Simulation summary

formula, system, functional, remark, result
the reaction MoCp2* → Mo(Cp)* + (Cp)* on Mo(111), -, optB88-vdW//rev-vdW-DF2, this method puts whole depositions too far uphill, ΔE of reaction with adsorbates at infinite separation -0.76 eV
gaseous V(O)H2, name: dihydridooxovanadium, ωB97M-V without VV10//ωB97X-D3(BJ), -, dipole moment μ 3.98 D
gas-phase dissociative ionization e⁻ + Ni(NMe2) → Ni⁺ + NMe2 + 2 e⁻, -, ωB97M-V//ωB97X-D3(BJ), not checked against measurements; the double hybrid and the other functionals disagree, thermochemical threshold at 0 K 9.75 eV
Si(111):H (1 H per top Si), "etch step (*Si)SiHCl2 + HF(g) + H2O(g) → *SiH + H2O(g) + SiHCl2F(g) (HF breaking the last Si-Si back bond, with H2O as the proton's relay), in-plane cell area of 1.15 nm²", HSE06-D3(BJ)//r2SCAN+rVV10, "its k-points omit Γ, so the gap may be too wide", "vacuum-aligned lowest unoccupied level of the product slab, free of gaseous products -3.43 eV"
amorphous In-Ga oxide (In:Ga = 3:1), "O atom (neighbours In at 2.11 Å (which has 5 O), In at 2.11 Å (6 O), In at 2.22 Å (6 O)), defect-free, quenched sample 4, 1 eV broadening, energy scale calibrated to ZnO's measured peak", r2SCAN with a full core hole, such values missed their lab check; a learned potential made the glass, O K-edge absorption onset at a cross section of 0.25 Mb 531.28 eV; absorption-weighted mean photon energy ⟨E⟩ at the O K edge from 528 to 548 eV 537.70 eV; photon energy of the 1st of 2 absorption maxima at the oxygen K edge 533.3 eV; energy of the 2nd of 2 maxima in the oxygen K-edge X-ray absorption spectrum 538.8 eV
h-boron nitride, Alᵢ center, HSE, a lower state may be missing; a further charge may be stable; this method missed its lab check, q_max (stable charge states) 3 e
amorphous Ga2O3, "Ga atom (bonded to 5 O; to 4 O without the defect; 3.81 Å from the defect) at an O vacancy (charge 0; the missing O was bonded to 2 Ga; nearest metals Ga at 1.3 Å, Ga at 1.6 Å, Ga at 3.0 Å, Ga at 3.5 Å and Ga at 3.7 Å)", r²SCAN, such values missed their lab check; a learned potential made the glass; includes a lasting rearrangement of the glass, ⁷¹Ga quadrupole coupling C_Q (eQV_zz/h) 23.5 MHz; quadrupolar asymmetry 0.64
gas-phase ion-pair formation e⁻ + SiMe3(vinyl) → SiMe3⁺ + C2H3⁻ + e⁻, -, B2GP-PLYP-D3(BJ)//ωB97X-D3(BJ), not checked against measurements, thermochemical threshold at 0 K 9.82 eV